Computed values

α-cristobalite SiO2(101) with 4.9 single silanols per nm², reaction O-GaEt2* → O-GaHEt* + CH2=CH2 (β-hydride elimination; following O-H* + GaEt3 → O-GaEt2* + C2H6; the grafted Ga is bonded to one O and one OH of the surface), 1.63 nm² cell by ωB97M-V//r²SCAN+rVV10 with a CCSD(T) cluster correction (remark: not checked against measurements) => activation barrier 2.21 eV, reverse barrier (from the adsorbed products) 0.87 eV
Si(100)-(2×1), with one H on each dimer atom, reaction Si-H* + SiHCl3 → Si-SiHCl2* + HCl (ligand exchange on a hydrogen-ended surface), 1.18 nm² cell by HSE06-D3(BJ)//r²SCAN+rVV10 (remark: not checked against measurements) => activation barrier (from the adsorbed state) 1.87 eV, transition-state energy (relative to the separated reactants) 1.45 eV, reverse barrier (from the adsorbed products) 1.30 eV, overall barrier (largest rise from any state to a later one, desorption included) 1.87 eV
dimerized Ge(100)-(2×1) with one terminal Ge-H bond per dimer atom, etch step (*Ge)GeF3 + HF(g) + H2O(g) → *GeH + GeF4(g) + H2O(g) (HF breaking the last Ge-Ge back bond, with H2O as the proton's relay; once the site has reacted with 2 HF), 1.28 nm² slab model by RPBE//r²SCAN+rVV10 (remark: r2SCAN+rVV10 missed its lab check on barriers) => activation barrier (from the adsorbed state) 2.56 eV, transition-state energy (relative to the separated reactants) 2.16 eV
uncovered (10-10) surface of beta-phase Si3N4, etch step CH3Cl(g) → CH3 (on 1 N) + Cl (on 1 Si), with the surface's N-Si parted (CH3Cl breaking its C-Cl bond), 1.32 nm² slab model by RPBE//r²SCAN+rVV10 (remark: not checked against measurements) => activation barrier (from the adsorbed state) 0.66 eV, transition-state energy (relative to the separated reactants) 0.11 eV, reverse barrier 3.45 eV
Si0.5Ge0.5(100)-2×1 capped with one H per dimer atom, etch step (*Ge)2(*SiH)GeH + H2O2(g) → (*Ge)(*SiH)GeH(OH) + *Ge(OH) (H2O2 breaking the Ge-Ge back bond), A = 1.22 nm² per surface cell by r²SCAN+rVV10 (remark: this method missed its lab check on barriers; a higher saddle may lie on the way; a lower path may exist; a structure isn't fully relaxed; one random arrangement of the alloy; other bonds change too; the etchant has already bound at the start; the saddle may be that of another motion) => activation barrier (from an intermediate) 3.83 eV, transition-state energy (relative to the separated reactants) 0.32 eV